[r2SCANh] Ca3In2O6 in Pmc21, no. 26: net moment = 0.0 μB per atom
[DFT-r2SCAN] Cs2Cr3Te6 in C2/m, no. 12 (remark: the magnetic order is undecided): net moment = 0.8 μB per atom
[DFT-r2SCAN] RuAs3O7 in C2221, no. 20: net moment = 0.0 μB per atom
[DFT-r2SCAN] Ho2Ni5B4 in C2/m, no. 12 (remark: 4f moments left out): net moment = 0.0 μB per atom
[DFT-r2SCAN] Al4SiO7 in Pmn21, no. 31: net moment = 0.0 μB per atom
[r2SCAN+rVV10] Pr3RuGe2 in Pnma, no. 62 (remark: 4f moments left out): net moment = 0.0 μB per atom
[HSEsol] Ba3Mo2O9 in C2/c: net moment = 0.0 μB per atom
[DFT-r2SCAN] Rh2InSi in Pmmn, no. 59: net moment = 0.0 μB per atom
[r2SCAN+U] CuFeAu2O4 in P2/m, no. 10 (remark: the magnetic order is undecided): net moment = 0.0 μB per atom
[DFT-r2SCAN] KYO2 in R-3m: net moment = 0.0 μB per atom
[DFT-r2SCAN] Cu2FeGeS4 in Pmn21, no. 31: net moment = 0.0 μB per atom
[DFT-r2SCAN] ScZr3N4 in Cmmm: net moment = 0.0 μB per atom
[DFT-r2SCAN] RbLuO2 in R-3m: net moment = 0.0 μB per atom
[DFT-r2SCAN] Pt2AuZn in P4/mmm, no. 123: net moment = 0.0 μB per atom
[DFT-HSE06] InAsTe3 in P21/m: net moment = 0.0 μB per atom
[DFT-r2SCAN] magnesium dioxide (MgO2) in Pa-3, no. 205: net moment = 0.0 μB per atom